Pd solute at the Σ7(321)[1̄11] STGB of fcc Cu, substituting for Cu 1.8 Å from the boundary plane, one solute atom per 0.96 nm² by r2SCAN meta-GGA (remark: this method missed its lab check) -> segregation energy relative to a substitutional site in bulk Cu (negative = favorable segregation) -0.18 eV